Computed values

At the r²SCAN level, a Zn atom (bonded to 4 O; 2.43 Å from the defect) at interstitial H (charge +1; as a hydroxyl; nearest metals Zn at 2.4 Å, In at 2.6 Å, In at 2.7 Å, In at 2.8 Å and In at 2.8 Å) in a-InGaZnO4 model prepared by cooling at 3 K/ps (remark: not checked against measurements; a learned potential made the glass; without the cell's charged background, about 0.2 eV higher per unit of positive charge; with the core hole its sign may differ) shows an initial-state Zn 1s core-level binding energy shift relative to the Zn average in the defect-free film of 0.03 eV and a Zn 1s binding energy shift without final-state effects, relative to the same atom in the absence of the defect of 0.15 eV.